compound & symmetry & functional & shear modulus [GPa] & Young's modulus [GPa] \\
\hline
Co$_2$IrGe$_3$As$_3$ & No. 7 & r2SCAN & 84 & 209 \\
CoPd$_2$As$_6$ & No. 61 & r2SCAN & 51 & 136 \\
BaLuCdPSe2 & Cmcm & r²SCAN+rVV10 & 33 & 81 \\
Ba6Ca4V6O25 & P-3 & r2SCAN & 30 & 78 \\
beta-Mn-type Mo$_3$Al$_2$C & - & PBEsol & 92 & 244 \\
Ti$_5$TaC$_6$ & No. 12 & r2SCAN & 210 & 502 \\
MgZnSe2 & P-4m2 & r2SCAN & 22 & 59 \\
LaBeGe & No. 194 & r2SCAN & 68 & 159 \\